Computed values

Pt2Pd2GeSn (Pmmm)
functional: SevenNet-l3i5 (machine-learned potential)
softest optical mode frequency at q = 0 (negative if unstable): 63.71 1/cm

Li4Ag2CoO4 (P4_2/nmc)
functional: PBE+U
formation energy from the elements: -1.39 eV/atom

Cu2BiS3 (P21/c), +1.5% uniaxial strain along [100]
functional: PBEsol
lattice constant a: 6.915 Å
b-axis length: 6.546 Å
c lattice constant: 12.86 Å
ρ_calc: 5.674 g/cm3
mean distance to the closest neighbouring atom: 2.262 Å
shortest center-to-vertex distance in the S coordination polyhedron: 2.119 Å

Ba2LaTaO6 (R-3)
functional: PBEsol
formation energy from the elements: -3.17 eV/atom

gallium(II) sulfide (GaS), nanosheet, +0.5% uniaxial strain in its plane, at right angles to a shortest lattice vector
functional: RPBE
remark: without LO-TO splitting
ω_max(Γ): 346 1/cm

GaB2N2P (P3m1)
functional: PBEsol
remark: doubtful
average high-frequency dielectric constant: 7.172
directionally averaged long-wavelength refractive index: 2.678

Sr4Sn3 (I-43d)
functional: PBE
D(E) averaged from about 0.4 eV below to about 0.4 eV above E_F: 1.162 states/eV per atom

PbGe7 (P3m1)
functional: PET-MAD-S 1.6 (machine-learned potential)
remark: without LO-TO splitting
ω_max(Γ): 275 1/cm

HfZrTi2O8 (I-4), +1.5% biaxial strain in the (001) plane
functional: PBE
strain component in the direction normal to (001): -1.137 %

B2NSb (P-6m2)
functional: rev-vdW-DF2
remark: doubtful
c lattice constant: 6.414 Å

B2 AuMg
functional: PBEsol
incompressibility: 94 GPa

titanium orthosilicate (TiSiO4) (C2)
functional: PBEsol
shortest center-to-vertex distance in the O coordination polyhedron: 1.612 Å
d_max from O to its first coordination shell: 1.801 Å